Calculated properties

| Crystal | System | Theory | Remark | Molecular ΔE_ads (negative for binding) [eV] |
|---|---|---|---|---|
| bare Ru(0001) | trimethylaluminium adsorbed on a full inhibitor layer of acetic acid (bound by AcOH → C2H3O2* + ½ H2; 7.6 per nm²), less one molecule per cell,, 1.57 nm² cell | optB88-vdW//r2SCAN+rVV10 | not checked against measurements; the inhibitors move aside, over an unknown barrier | -0.75 |
| amorphous TiO2 with 4.1 OH/nm² | bis(cyclopentadienyl)dihydridomolybdenum adsorbed, supercell area of 1.46 nm² | optB88-vdW//r2SCAN+rVV10 | not checked against measurements; one patch of a glass that a learned potential made | -1.51 |